Calculations on a neutral Pb vacancy in PbCdPF [P4/nmm] (32-atom cell) with r²SCAN+rVV10 yield a computed width of the largest electronic gap close to E_F of 1.181 eV and a computed energy gap between occupied and unoccupied states of 0.000 eV.